According to r2SCAN, Cu diffusion along the coincidence-site-lattice interface between Ir(111) and O-terminated α-quartz SiO2(0001) (near-coincidence 13:4 cell, rotated through 13.9°, SiO2 layer under -0.4% and -0.4% in-plane strain) (remark: this method missed its lab check; an idealized interface) has a segregation energy from the Ir lattice interior, most stable bulk site as reference (negative = stable segregation) of -1.00 eV. At the PBEsol level, a 6-atom rhenium cluster supported on β-Si3N4(10-10) bearing 4.5 NH2 and 4.5 NH per square nanometre (minimum-energy configuration found, non-reacted with the surface) (remark: the same calculation in r2SCAN+rVV10 missed its lab check; may include a change of the surface itself) shows an energy gain per atom on clustering of isolated adatoms (positive if clustering is favorable) of 5.11 eV, an energy per metal atom referenced to the bulk phase of the metal of 3.00 eV and an average energy per atom needed to remove all atoms of the cluster from the surface to vacuum as free atoms of 5.78 eV.